DFT results

Within r2SCAN+rVV10 with independent particles and HSE06's gap, wurtzite-derived Mg2SbN3 (gap: HSE06, wavelength: 589, thickness: 500) is found to have a high-frequency dielectric constant ε_∞ in the independent-particle approximation of 5.01.
TiNbSbO6 (P21/c, no. 14) was studied in r2SCAN with independent particles and HSE06's gap, where its high-frequency dielectric constant ε_∞ in the independent-particle approximation equals 5.49, its Abbe's number equals 14.3, its variation of the optical absorption onset with polarisation equals 0.13 eV, its theoretical maximum solar cell efficiency for a film 500 nm thick equals 2.0 % and its optical absorption coefficient α at 589 nm equals 0.00 per μm.
Within r2SCAN+rVV10 with independent particles and HSE06's gap, Cs2P3 (Fmmm, no. 69) is found to have a high-frequency dielectric constant ε_∞ in the independent-particle approximation of 5.93, a variation of the optical absorption onset with polarisation of 0.25 eV and an optical absorption coefficient α at 589 nm of 18.52 per μm.
Within r2SCAN with independent particles and HSE06's gap, AcTeBr (Pmmn) is found to have a high-frequency dielectric constant ε_∞ in the independent-particle approximation of 4.81, an Abbe's number of 10.0, a variation of the optical absorption onset with polarisation of 0.25 eV, a theoretical maximum solar cell efficiency for a film 500 nm thick of 1.6 % and an optical absorption coefficient α at 589 nm of 0.00 per μm.
TiBr2Cl4 (P1, no. 1) was studied in r2SCAN+rVV10 with independent particles and HSE06's gap, where its high-frequency dielectric constant ε_∞ in the independent-particle approximation equals 4.00, its variation of the optical absorption onset with polarisation equals 0.98 eV, its theoretical maximum solar cell efficiency for a film 500 nm thick equals 16.1 % and its optical absorption coefficient α at 589 nm equals 0.00 per μm.
Within an independent-particle absorption spectrum (r2SCAN+D4, shifted to HSE06's gap), NbSBr3 (P63/m) is found to have a high-frequency dielectric constant ε_∞ in the independent-particle approximation of 6.08, a variation of the optical absorption onset with polarisation of 0.11 eV and a theoretical absorption onset offset E_onset − E_g of 0.15 eV.
Within r2SCAN with independent particles and HSE06's gap, InNbO3 (I41md, no. 109) is found to have a high-frequency dielectric constant ε_∞ in the independent-particle approximation of 9.67, a variation of the optical absorption onset with polarisation of 0.09 eV, a theoretical maximum solar cell efficiency for a film 500 nm thick of 7.9 % and an optical absorption coefficient α at 589 nm of 13.14 per μm.
Within r2SCAN with independent particles and rev-vdW-DF2's gap, La2SnBr2 (R-3m, no. 166) is found to have a high-frequency dielectric constant ε_∞ in the independent-particle approximation of 16.51 and a variation of the optical absorption onset with polarisation of 0.58 eV.
Within an independent-particle absorption spectrum (r2SCAN+D4, shifted to HSE06's gap), NbBr4 (C2/m) is found to have a high-frequency dielectric constant ε_∞ in the independent-particle approximation of 5.71 and a theoretical absorption onset offset E_onset − E_g of 0.54 eV.
carbon nitride (P-6m2, no. 187) was studied in r2SCAN+rVV10 with independent particles and HSE06's gap, where its high-frequency dielectric constant ε_∞ in the independent-particle approximation equals 4.11, its theoretical maximum solar cell efficiency for a film 500 nm thick equals 3.7 % and its optical absorption coefficient α at 589 nm equals 0.00 per μm.
ordered Ga0.75Al0.25Se (P3m1, no. 156) was studied in r2SCAN with independent particles and vdW-DF-cx's gap, where its high-frequency dielectric constant ε_∞ in the independent-particle approximation equals 8.27 and its variation of the optical absorption onset with polarisation equals 1.04 eV.
niobium oxide dibromide (C2, no. 5) (gap: HSE06, wavelength: 589, thickness: 500) was studied in r2SCAN with independent particles and HSE06's gap, where its high-frequency dielectric constant ε_∞ in the independent-particle approximation equals 5.69.
Within r2SCAN with independent particles and r2SCAN's gap, SrP (Immm) (gap: own, wavelength: 589, thickness: 500) is found to have a high-frequency dielectric constant ε_∞ in the independent-particle approximation of 7.01.
rock-salt germanium telluride was studied in r2SCAN with independent particles and optB86b-vdW's gap, where its high-frequency dielectric constant ε_∞ in the independent-particle approximation equals 77.50 and its variation of the optical absorption onset with polarisation equals 0.00 eV. Measurements on GeTe (R3m) find an electronic permittivity of 36 (295 K).
CsMoAsO6 (P43, no. 78) was studied in r2SCAN with independent particles and HSE06's gap, where its high-frequency dielectric constant ε_∞ in the independent-particle approximation equals 4.98, its Abbe's number equals 13.3, its variation of the optical absorption onset with polarisation equals 0.25 eV, its theoretical maximum solar cell efficiency for a film 500 nm thick equals 1.5 % and its optical absorption coefficient α at 589 nm equals 0.00 per μm.
Within r2SCAN+rVV10 with independent particles and HSE06's gap, aluminum antimonide (F-43m, no. 216) is found to have a high-frequency dielectric constant ε_∞ in the independent-particle approximation of 10.00, a variation of the optical absorption onset with polarisation of 0.00 eV and an optical absorption coefficient α at 589 nm of 0.00 per μm. When it is measured, the electronic permittivity is 9.9.